aqueous oxidation of the Si-H bond of Si(SiH3)(NH2)(OH)-H (a cluster model of silicon with nitrogen) by H2O2, 3 further explicit waters, etchant at 1 mol/L, multistep oxidation | r²SCAN-D4/SMD//B3LYP-D4 (remark: this method missed its lab check) | Gibbs energy of the reactant complex relative to the separated reactants (25 °C) 18.6 kJ/mol | Gibbs energy of the first transition state relative to the separated reactants (Si-O forms and H transfer, 25 °C) 39.7 kJ/mol | Gibbs energy of the first intermediate relative to the separated reactants (adduct, 25 °C) 41.6 kJ/mol | Gibbs energy of the second transition state relative to the separated reactants (3 H transfers, 25 °C) 32.9 kJ/mol | Gibbs energy of the second intermediate relative to the separated reactants (adduct, 25 °C) -24.2 kJ/mol | Gibbs energy of the third transition state relative to the separated reactants (H-O forms, Si-H breaks, O-O breaks and 2 H transfers, 25 °C) 10.3 kJ/mol
the aqueous oxidation of the Si-H bond of SiH(SiH3)2-H (a cluster model of silicon) by HO2⁻, 3 further explicit waters, etchant at 1 mol/L, multistep oxidation | PBE0-D3(BJ)/SMD//B3LYP-D4 (remark: this method missed its lab check) | Gibbs energy of the reactant complex relative to the separated reactants (25 °C) 29.9 kJ/mol | Gibbs energy of the first transition state relative to the separated reactants (Si-O forms, 25 °C) 34.8 kJ/mol | Gibbs energy of the intermediate relative to the separated reactants (adduct, 25 °C) 25.2 kJ/mol | Gibbs energy of the second transition state relative to the separated reactants (H-O forms, Si-H breaks, O-O breaks and H transfer, 25 °C) 69.2 kJ/mol | Gibbs energy of the product complex relative to the separated reactants (25 °C) -409.0 kJ/mol
aqueous SiH2-Si + H2O reaction (Si–Si cleavage, (100)-like edge of the H-capped Si10 cage), 3 further explicit waters, in pure water, direct path with no adduct | PBE0-D3(BJ)/SMD//B3LYP-D4 (remark: this method missed its lab check) | Gibbs energy of the reactant complex relative to the separated reactants (25 °C) 18.7 kJ/mol | Gibbs energy of the intermediate relative to the separated reactants (with the bond broken and a new group on the center, 25 °C) 101.2 kJ/mol | Gibbs energy of the second transition state relative to the separated reactants (2 H transfers, 25 °C) 97.8 kJ/mol | Gibbs energy of the product complex relative to the separated reactants (25 °C) -9.5 kJ/mol
aqueous oxidation of the Si-H bond of Si(OSiH3)(SiH3)2-H (a cluster model of silicon's native oxide) by peracetic acid, 3 further explicit waters, etchant at 1 mol/L, multistep oxidation | LC-ωPBE-D3(BJ)/SMD//B3LYP-D4 (remark: this method missed its lab check) | Gibbs energy of the reactant complex relative to the separated reactants (25 °C) 24.2 kJ/mol | Gibbs energy of the first transition state relative to the separated reactants (Si-O forms and 2 H transfers, 25 °C) 65.8 kJ/mol | Gibbs energy of the intermediate relative to the separated reactants (adduct, 25 °C) 56.4 kJ/mol | Gibbs energy of the second transition state relative to the separated reactants (H-O forms, Si-H breaks, O-O breaks and H transfer, 25 °C) 117.9 kJ/mol | Gibbs energy of the product complex relative to the separated reactants (25 °C) -420.9 kJ/mol
the aqueous cleavage of the Ge-Ge bond of GeH2(GeH3)-GeH3 (a cluster model of germanium) by HF with HCl, 3 further explicit waters, etchant at 1 mol/L, its parts already together, direct path with no adduct | PBE0-D3(BJ)/SMD//B3LYP-D4 (remark: this method missed its lab check) | Gibbs energy of the reactant complex relative to the separated reactants (25 °C) 29.5 kJ/mol | Gibbs energy of the transition state relative to the separated reactants (Ge-F forms, Ge-Ge breaks and 2 H transfers, 25 °C) 161.2 kJ/mol | Gibbs energy of the product complex relative to the separated reactants (25 °C) 46.6 kJ/mol
hydrolytic cleavage of the indium–arsenic bond of the InAs model compound In(OH)2(H2O)-AsH2 facilitated by aqueous NH3, 3 further explicit waters, etchant at 1 mol/L, a path on which the metal first binds the new group | ωB97M-V/C-PCM//B3LYP-D4 (remark: this method missed its lab check; includes the metal's uptake of water; the metal may hold too few waters) | Gibbs energy of the reactant complex relative to the separated reactants (25 °C) -23.8 kJ/mol | Gibbs energy of the first transition state relative to the separated reactants (In-N forms, 25 °C) -7.2 kJ/mol | Gibbs energy of the first intermediate relative to the separated reactants (with the bond whole and a new group other than water on the metal, 25 °C) -33.3 kJ/mol | Gibbs energy of the second transition state relative to the separated reactants (3 H transfers, 25 °C) 90.8 kJ/mol | Gibbs energy of the second intermediate relative to the separated reactants (with the bond whole and a new group other than water on the metal, 25 °C) 22.6 kJ/mol | Gibbs energy of the third transition state relative to the separated reactants (In-N breaks, 25 °C) 64.5 kJ/mol
the aqueous cleavage of the Ge-Si bond of Ge(GeH3)(SiH3)(OH)-SiH3 (a cluster model of SiGe) by F⁻, 3 further explicit waters, etchant at 1 mol/L, direct path with no adduct | r²SCAN-D4/SMD//B3LYP-D4 (remark: this method missed its lab check) | Gibbs energy of the reactant complex relative to the separated reactants (25 °C) 21.0 kJ/mol | Gibbs energy of the intermediate relative to the separated reactants (with the bond broken and a new group on the center, 25 °C) 135.7 kJ/mol | Gibbs energy of the second transition state relative to the separated reactants (H transfer, 25 °C) 124.9 kJ/mol | Gibbs energy of the product complex relative to the separated reactants (25 °C) 36.3 kJ/mol
rupture of the Hf–O linkage of Hf(OH)3-OHf(OH)3 (a molecular model of HfO2) in water on attack by HO2⁻ (whose O–O linkage stays intact), 3 further explicit waters, etchant at 1 mol/L, a path on which the metal first binds the new group | r²SCAN-D4/SMD//B3LYP-D4 (remark: this method missed its lab check; includes the metal's uptake of water; the metal may hold too few waters; forms with a further bridge, which can be much lower, were left out) | Gibbs energy of the reactant complex relative to the separated reactants (25 °C) -104.3 kJ/mol | Gibbs energy of the first intermediate relative to the separated reactants (with the bond whole and a new group other than water on the metal, 25 °C) -140.5 kJ/mol | Gibbs energy of the second intermediate relative to the separated reactants (with the bond whole and a new group other than water on the metal, 25 °C) -141.4 kJ/mol | Gibbs energy of the third transition state relative to the separated reactants (Hf-O breaks, 25 °C) -85.1 kJ/mol | Gibbs energy of the product complex relative to the separated reactants (25 °C) -96.3 kJ/mol
aqueous-phase oxidation of SiHF2-SiH3 (a model cluster for silicon) by HO2⁻ at the Si-Si bond, 3 further explicit waters, etchant at 1 mol/L, multistep oxidation | ωB97M-V/SMD//B3LYP-D4 (remark: this method missed its lab check) | Gibbs energy of the reactant complex relative to the separated reactants (25 °C) 15.3 kJ/mol | Gibbs energy of the first intermediate relative to the separated reactants (adduct, 25 °C) 3.4 kJ/mol | Gibbs energy of the second transition state relative to the separated reactants (Si-O forms and Si-O breaks, 25 °C) 17.8 kJ/mol | Gibbs energy of the second intermediate relative to the separated reactants (with the bond whole, 25 °C) 3.0 kJ/mol | Gibbs energy of the third intermediate relative to the separated reactants (adduct, 25 °C) -50.8 kJ/mol | Gibbs energy of the fourth transition state relative to the separated reactants (Si-O forms, Si-Si breaks and O-O breaks, 25 °C) -14.6 kJ/mol
reaction in which peracetic acid oxidizes the Si–Ge bond of the SiGe model cluster SiH(GeH3)F–GeH3 in water, 3 further explicit waters, etchant at 1 mol/L, multistep oxidation | LC-ωPBE-D3(BJ)/SMD//B3LYP-D4 (remark: this method missed its lab check) | Gibbs energy of the reactant complex relative to the separated reactants (25 °C) 24.6 kJ/mol | Gibbs energy of the intermediate relative to the separated reactants (adduct, 25 °C) 39.4 kJ/mol | Gibbs energy of the second transition state relative to the separated reactants (Ge-O forms, Si-Ge breaks, O-O breaks and 2 H transfers, 25 °C) 94.0 kJ/mol | Gibbs energy of the product complex relative to the separated reactants (25 °C) -437.5 kJ/mol
the aqueous cleavage of the Si-O bond of Si(CH3)-O at a corner of the cage Si4O6, whose other corners bear H (a cluster model of a low-k organosilicate) by HF, 3 further explicit waters, etchant at 1 mol/L, associative path | PBE0-D3(BJ)/SMD//B3LYP-D4 (remark: this method missed its lab check) | Gibbs energy of the reactant complex relative to the separated reactants (25 °C) 31.1 kJ/mol | Gibbs energy of the first transition state relative to the separated reactants (Si-F forms and H transfer, 25 °C) 60.5 kJ/mol | Gibbs energy of the intermediate relative to the separated reactants (adduct, 25 °C) 56.5 kJ/mol | Gibbs energy of the product complex relative to the separated reactants (25 °C) -49.0 kJ/mol
aqueous cleavage of the Si-O bond of Si(CH3)2-O in the ring Si(CH3)2O(SiH2O)2 (a cluster model of a low-k organosilicate) by F⁻, 3 further explicit waters, etchant at 1 mol/L, associative path | PBE0-D3(BJ)/SMD//B3LYP-D4 (remark: this method missed its lab check) | Gibbs energy of the reactant complex relative to the separated reactants (25 °C) 37.6 kJ/mol | Gibbs energy of the first transition state relative to the separated reactants (Si-F forms, 25 °C) 69.7 kJ/mol | Gibbs energy of the intermediate relative to the separated reactants (adduct, 25 °C) 63.7 kJ/mol | Gibbs energy of the second transition state relative to the separated reactants (Si-O breaks, 25 °C) 71.1 kJ/mol | Gibbs energy of the product complex relative to the separated reactants (25 °C) 34.0 kJ/mol
aqueous cleavage of the Si-Si bond of SiF-Si across the dimer of a nine-atom cage cut from Si(100) and capped with H (a cluster model of silicon) by water, 3 further explicit waters, in pure water, direct path with no adduct | ωB97M-V/SMD//B3LYP-D4 (remark: this method missed its lab check) | Gibbs energy of the reactant complex relative to the separated reactants (25 °C) 22.1 kJ/mol | Gibbs energy of the first transition state relative to the separated reactants (Si-O forms, Si-Si breaks and H transfer, 25 °C) 81.9 kJ/mol | Gibbs energy of the intermediate relative to the separated reactants (with the bond broken and a new group on the center, 25 °C) 57.8 kJ/mol | Gibbs energy of the second transition state relative to the separated reactants (2 H transfers, 25 °C) 64.9 kJ/mol | Gibbs energy of the product complex relative to the separated reactants (25 °C) -78.5 kJ/mol
aqueous Si-O scission with the HF/H3O⁺ pair as the etchant (Si(OSiH3)2Cl-OSiH3 cluster for SiO2), 3 further explicit waters, etchant at 1 mol/L, its parts already together, associative path | LC-ωPBE-D3(BJ)/SMD//B3LYP-D4 (remark: this method missed its lab check) | Gibbs energy of the reactant complex relative to the separated reactants (25 °C) 42.6 kJ/mol | Gibbs energy of the first transition state relative to the separated reactants (Si-F forms and H transfer, 25 °C) 74.3 kJ/mol | Gibbs energy of the first intermediate relative to the separated reactants (adduct, 25 °C) 64.2 kJ/mol | Gibbs energy of the second intermediate relative to the separated reactants (adduct, 25 °C) 54.6 kJ/mol | Gibbs energy of the product complex relative to the separated reactants (25 °C) 33.4 kJ/mol
Si-H cleavage reaction between the F⁻ anion and silicon in aqueous media (cluster model: SiH(SiH3)2-H), 2 further explicit waters, etchant at 1 mol/L, associative path | DLPNO-CCSD(T)/CBS//B3LYP-D4 plus ωB97M-V/SMD solvation (remark: this method missed its lab check) | Gibbs energy of the reactant complex relative to the separated reactants (25 °C) 31.1 kJ/mol | Gibbs energy of the first transition state relative to the separated reactants (Si-F forms, 25 °C) 57.0 kJ/mol | Gibbs energy of the intermediate relative to the separated reactants (adduct, 25 °C) 47.7 kJ/mol | Gibbs energy of the second transition state relative to the separated reactants (Si-H breaks and H transfer, 25 °C) 118.6 kJ/mol | Gibbs energy of the product complex relative to the separated reactants (25 °C) -9.9 kJ/mol
the aqueous cleavage of the Si-Sn bond of SiH3-SnH3 (a cluster model of SiGeSn) by OH⁻, 3 further explicit waters, etchant at 1 mol/L, associative path | ωB97M-V/SMD//B3LYP-D4 (remark: this method missed its lab check) | Gibbs energy of the reactant complex relative to the separated reactants (25 °C) 32.6 kJ/mol | Gibbs energy of the first transition state relative to the separated reactants (Si-O forms, 25 °C) 52.7 kJ/mol | Gibbs energy of the first intermediate relative to the separated reactants (adduct, 25 °C) 38.9 kJ/mol | Gibbs energy of the second transition state relative to the separated reactants (Si-Sn breaks, 25 °C) 42.2 kJ/mol | Gibbs energy of the second intermediate relative to the separated reactants (with the bond broken and a new group on the center, 25 °C) -25.4 kJ/mol | Gibbs energy of the third transition state relative to the separated reactants (H transfer, 25 °C) 8.6 kJ/mol
aqueous Si-C bond breaking by two HF etchant molecules in the Si(OH)3-CH3 cluster model of low-k carbon-doped oxide, 3 further explicit waters, etchant at 1 mol/L, its parts already together, associative path | r²SCAN-D4/SMD//B3LYP-D4 (remark: this method missed its lab check) | Gibbs energy of the reactant complex relative to the separated reactants (25 °C) 15.1 kJ/mol | Gibbs energy of the first transition state relative to the separated reactants (Si-F forms, 25 °C) 63.2 kJ/mol | Gibbs energy of the intermediate relative to the separated reactants (adduct, 25 °C) 54.7 kJ/mol | Gibbs energy of the second transition state relative to the separated reactants (Si-C breaks and 2 H transfers, 25 °C) 146.9 kJ/mol | Gibbs energy of the product complex relative to the separated reactants (25 °C) -95.2 kJ/mol
aqueous cleavage of the Si-C bond of SiF-CH2 at a corner of the cage Si4(CH2)6, whose other corners bear H (a cluster model of SiC) by F⁻, 3 further explicit waters, etchant at 1 mol/L, associative path | LC-ωPBE-D3(BJ)/SMD//B3LYP-D4 (remark: this method missed its lab check) | Gibbs energy of the reactant complex relative to the separated reactants (25 °C) 37.2 kJ/mol | Gibbs energy of the first transition state relative to the separated reactants (Si-F forms, 25 °C) 107.2 kJ/mol | Gibbs energy of the intermediate relative to the separated reactants (adduct, 25 °C) 103.7 kJ/mol | Gibbs energy of the second transition state relative to the separated reactants (Si-C breaks and 2 H transfers, 25 °C) 187.0 kJ/mol | Gibbs energy of the product complex relative to the separated reactants (25 °C) -10.0 kJ/mol
the aqueous cleavage of the Si-Si bond of SiF-Si across the dimer of a nine-atom cage cut from Si(100) and capped with H (a cluster model of silicon) by HF, 3 further explicit waters, etchant at 1 mol/L, associative path | ωB97M-V/SMD//B3LYP-D4 (remark: this method missed its lab check) | Gibbs energy of the reactant complex relative to the separated reactants (25 °C) 30.2 kJ/mol | Gibbs energy of the first transition state relative to the separated reactants (Si-F forms and H transfer, 25 °C) 51.4 kJ/mol | Gibbs energy of the first intermediate relative to the separated reactants (adduct, 25 °C) 45.5 kJ/mol | Gibbs energy of the second transition state relative to the separated reactants (Si-Si breaks, 25 °C) 66.5 kJ/mol | Gibbs energy of the second intermediate relative to the separated reactants (with the bond broken and a new group on the center, 25 °C) 59.8 kJ/mol | Gibbs energy of the product complex relative to the separated reactants (25 °C) -81.0 kJ/mol
Si-Si bond scission by HF2⁻(aq) in Si(OSiH3)(SiH3)2-SiH3 (a molecular model of Si under native oxide), 3 further explicit waters, etchant at 1 mol/L, direct path with no adduct | ωB97M-V/SMD//B3LYP-D4 (remark: this method missed its lab check) | Gibbs energy of the reactant complex relative to the separated reactants (25 °C) 32.8 kJ/mol | Gibbs energy of the first transition state relative to the separated reactants (Si-F forms, Si-Si breaks and H transfer, 25 °C) 95.3 kJ/mol | Gibbs energy of the intermediate relative to the separated reactants (with the bond broken and a new group on the center, 25 °C) 74.3 kJ/mol | Gibbs energy of the product complex relative to the separated reactants (25 °C) -92.7 kJ/mol
aqueous-phase attack of the HF2⁻ ion that cleaves the Si–N bond of Si(NH2)3-NHSi(NH2)3 (a cluster representing silicon nitride), 3 further explicit waters, etchant at 1 mol/L, associative path | LC-ωPBE-D3(BJ)/SMD//B3LYP-D4 (remark: this method missed its lab check) | Gibbs energy of the reactant complex relative to the separated reactants (25 °C) 9.4 kJ/mol | Gibbs energy of the first transition state relative to the separated reactants (Si-F forms, 25 °C) 25.1 kJ/mol | Gibbs energy of the first intermediate relative to the separated reactants (adduct, 25 °C) -27.9 kJ/mol | Gibbs energy of the second intermediate relative to the separated reactants (adduct, 25 °C) 21.8 kJ/mol | Gibbs energy of the third transition state relative to the separated reactants (H transfer, 25 °C) 25.1 kJ/mol | Gibbs energy of the third intermediate relative to the separated reactants (adduct, 25 °C) -0.2 kJ/mol
aqueous cleavage of the Ge-Ge bond of Ge(GeH3)(OH)2-GeH3 (a cluster model of germanium) by HF with acetic acid, 3 further explicit waters, etchant at 1 mol/L, its parts already together, associative path | LC-ωPBE-D3(BJ)/SMD//B3LYP-D4 (remark: this method missed its lab check) | Gibbs energy of the reactant complex relative to the separated reactants (25 °C) 11.1 kJ/mol | Gibbs energy of the first transition state relative to the separated reactants (Ge-F forms and 2 H transfers, 25 °C) 51.8 kJ/mol | Gibbs energy of the first intermediate relative to the separated reactants (adduct, 25 °C) 12.3 kJ/mol | Gibbs energy of the second transition state relative to the separated reactants (Ge-Ge breaks and H transfer, 25 °C) 143.1 kJ/mol | Gibbs energy of the second intermediate relative to the separated reactants (with the bond broken and a new group on the center, 25 °C) 136.5 kJ/mol | Gibbs energy of the third transition state relative to the separated reactants (2 H transfers, 25 °C) 136.2 kJ/mol
Ge-Ge bond cleavage in GeHF2-GeH3 (a cluster model of germanium) by HF2⁻ in aqueous solution, 3 further explicit waters, etchant at 1 mol/L, associative path | LC-ωPBE-D3(BJ)/SMD//B3LYP-D4 (remark: this method missed its lab check) | Gibbs energy of the reactant complex relative to the separated reactants (25 °C) 27.3 kJ/mol | Gibbs energy of the first intermediate relative to the separated reactants (adduct, 25 °C) 17.9 kJ/mol | Gibbs energy of the second intermediate relative to the separated reactants (adduct, 25 °C) 66.1 kJ/mol | Gibbs energy of the third transition state relative to the separated reactants (Ge-Ge breaks, 25 °C) 154.2 kJ/mol | Gibbs energy of the third intermediate relative to the separated reactants (with the bond broken and a new group on the center, 25 °C) 125.2 kJ/mol | Gibbs energy of the fourth transition state relative to the separated reactants (2 H transfers, 25 °C) 132.2 kJ/mol
hydrolytic cleavage of the silicon–oxygen bond of the SiO2 model compound Si(OSiH3)3-OH facilitated by aqueous H3PO4, 3 further explicit waters, etchant at 1 mol/L, associative path | ωB97M-V/C-PCM//B3LYP-D4 (remark: this method missed its lab check) | Gibbs energy of the reactant complex relative to the separated reactants (25 °C) 17.5 kJ/mol | Gibbs energy of the first transition state relative to the separated reactants (Si-O forms and 2 H transfers, 25 °C) 80.2 kJ/mol | Gibbs energy of the intermediate relative to the separated reactants (adduct, 25 °C) 78.7 kJ/mol | Gibbs energy of the second transition state relative to the separated reactants (Si-O breaks, 25 °C) 64.2 kJ/mol | Gibbs energy of the product complex relative to the separated reactants (25 °C) 26.4 kJ/mol
germanium–hydrogen bond cleavage by HF in aqueous media for germanium modeled as a GeH(GeH3)F–H cluster, 3 further explicit waters, etchant at 1 mol/L, associative path | ωB97M-V/SMD//B3LYP-D4 (remark: this method missed its lab check) | Gibbs energy of the reactant complex relative to the separated reactants (25 °C) 26.4 kJ/mol | Gibbs energy of the intermediate relative to the separated reactants (adduct, 25 °C) 47.6 kJ/mol | Gibbs energy of the second transition state relative to the separated reactants (Ge-H breaks and H transfer, 25 °C) 126.5 kJ/mol | Gibbs energy of the product complex relative to the separated reactants (25 °C) -5.0 kJ/mol
aqueous oxidation of the Si-H bond of Si(OSiH3)(SiH3)(OH)-H (a cluster model of silicon with oxygen) by H2O2, 3 further explicit waters, etchant at 1 mol/L, multistep oxidation | DLPNO-CCSD(T)/CBS//B3LYP-D4 plus ωB97M-V/SMD solvation (remark: this method missed its lab check) | Gibbs energy of the reactant complex relative to the separated reactants (25 °C) 30.9 kJ/mol | Gibbs energy of the intermediate relative to the separated reactants (adduct, 25 °C) 72.1 kJ/mol | Gibbs energy of the second transition state relative to the separated reactants (H-O forms, Si-H breaks, O-O breaks and H transfer, 25 °C) 112.9 kJ/mol | Gibbs energy of the product complex relative to the separated reactants (25 °C) -441.5 kJ/mol
the aqueous cleavage of the Y-O bond of Y(OH)2(H2O)-OY(OH)2(H2O) (a cluster model of Y2O3) by HF2⁻, 3 further explicit waters, etchant at 1 mol/L, a path on which the metal first binds the new group | LC-ωPBE-D3(BJ)/SMD//B3LYP-D4 (remark: this method missed its lab check; includes the metal's uptake of water; the metal may hold too few waters; forms with a further bridge, which can be much lower, were left out) | Gibbs energy of the reactant complex relative to the separated reactants (25 °C) -56.7 kJ/mol | Gibbs energy of the first transition state relative to the separated reactants (Y-F forms, 25 °C) -37.4 kJ/mol | Gibbs energy of the first intermediate relative to the separated reactants (with the bond whole and a new group other than water on the metal, 25 °C) -97.7 kJ/mol | Gibbs energy of the second transition state relative to the separated reactants (Y-F forms, 25 °C) -61.0 kJ/mol | Gibbs energy of the second intermediate relative to the separated reactants (with the bond whole and a new group other than water on the metal, 25 °C) -120.0 kJ/mol | Gibbs energy of the third transition state relative to the separated reactants (Y-O breaks, 25 °C) -78.9 kJ/mol
the aqueous cleavage of the In-N bond of [In(OH)3-NH2]⁻ (a cluster model of InN in an alkali) by F⁻, 3 further explicit waters, etchant at 1 mol/L, a path on which the metal first binds the new group | DLPNO-CCSD(T)/CBS//B3LYP-D4 plus ωB97M-V/SMD solvation (remark: this method missed its lab check; continuum solvation is poor at so high a charge; includes the metal's uptake of water; the metal may hold too few waters) | Gibbs energy of the reactant complex relative to the separated reactants (25 °C) -11.4 kJ/mol | Gibbs energy of the first transition state relative to the separated reactants (In-F forms, 25 °C) 7.7 kJ/mol | Gibbs energy of the intermediate relative to the separated reactants (with the bond whole and a new group other than water on the metal, 25 °C) -13.7 kJ/mol | Gibbs energy of the second transition state relative to the separated reactants (In-N breaks, 25 °C) 12.0 kJ/mol | Gibbs energy of the product complex relative to the separated reactants (25 °C) -4.2 kJ/mol
wet-chemical oxidation by aqueous HO2⁻ of the Ge-H bond in Ge(GeH3)(OH)2-H (cluster model for germanium), 3 further explicit waters, etchant at 1 mol/L, multistep oxidation | PBE0-D3(BJ)/SMD//B3LYP-D4 (remark: this method missed its lab check) | Gibbs energy of the reactant complex relative to the separated reactants (25 °C) 5.1 kJ/mol | Gibbs energy of the first transition state relative to the separated reactants (Ge-O forms and H transfer, 25 °C) 27.5 kJ/mol | Gibbs energy of the intermediate relative to the separated reactants (adduct, 25 °C) 20.7 kJ/mol | Gibbs energy of the second transition state relative to the separated reactants (H-O forms, Ge-H breaks and O-O breaks, 25 °C) 91.4 kJ/mol | Gibbs energy of the product complex relative to the separated reactants (25 °C) -370.9 kJ/mol
aqueous wet-etch step in which HF breaks the Si-Cl bond of SiH(SiH3)2-Cl (a cluster model for silicon previously etched with a halogen), 3 further explicit waters, etchant at 1 mol/L, associative path | r²SCAN-D4/SMD//B3LYP-D4 (remark: this method missed its lab check) | Gibbs energy of the reactant complex relative to the separated reactants (25 °C) 28.5 kJ/mol | Gibbs energy of the first transition state relative to the separated reactants (Si-F forms and 2 H transfers, 25 °C) 32.3 kJ/mol | Gibbs energy of the intermediate relative to the separated reactants (adduct, 25 °C) 3.2 kJ/mol | Gibbs energy of the product complex relative to the separated reactants (25 °C) -9.1 kJ/mol
Si(OH)3-NH2 + HCl reaction in water (Si–N bond breaking, silicon nitride cluster model), 3 further explicit waters, etchant at 1 mol/L, its parts already together, associative path | LC-ωPBE-D3(BJ)/SMD//B3LYP-D4 (remark: this method missed its lab check) | Gibbs energy of the reactant complex relative to the separated reactants (25 °C) -25.9 kJ/mol | Gibbs energy of the first transition state relative to the separated reactants (Si-Cl forms, 25 °C) -0.1 kJ/mol | Gibbs energy of the intermediate relative to the separated reactants (adduct, 25 °C) -11.3 kJ/mol | Gibbs energy of the second transition state relative to the separated reactants (Si-N breaks, 25 °C) 21.4 kJ/mol | Gibbs energy of the product complex relative to the separated reactants (25 °C) -9.8 kJ/mol
Si-Si bond cleavage in SiH(SiH3)2-SiH3 (a cluster model of silicon) by HCl in aqueous solution, 3 further explicit waters, etchant at 1 mol/L, its parts already together, direct path with no adduct | DLPNO-CCSD(T)/CBS//B3LYP-D4 plus ωB97M-V/SMD solvation (remark: this method missed its lab check) | Gibbs energy of the reactant complex relative to the separated reactants (25 °C) 31.2 kJ/mol | Gibbs energy of the transition state relative to the separated reactants (Si-Cl forms, Si-Si breaks and H transfer, 25 °C) 148.7 kJ/mol | Gibbs energy of the product complex relative to the separated reactants (25 °C) -15.0 kJ/mol